* Al4Ga3CuSr2 (P-4m2, #115): r2SCAN ω_p 4.21 eV, Fermi-surface rms average of v_F 6.96 ×10⁵ m/s, ρ_0 × λ 20.6 ×10⁻¹⁶ Ω m², lowest Drude plasma frequency 2.22 eV, ħω_p (max) 4.91 eV, product of bulk resistivity and mean free path (ρ_0λ) along the optimal axis 15.8 ×10⁻¹⁶ Ω m²
* VAgSrO4 (P21/m, #11): r2SCAN (remark: elastically unstable) single-crystal elastic constant C11 96.8 GPa, single-crystal elastic constant C12 30.2 GPa, single-crystal elastic constant C13 80.4 GPa, single-crystal elastic constant C22 56.5 GPa, single-crystal elastic constant C23 44.0 GPa, single-crystal elastic constant C33 163 GPa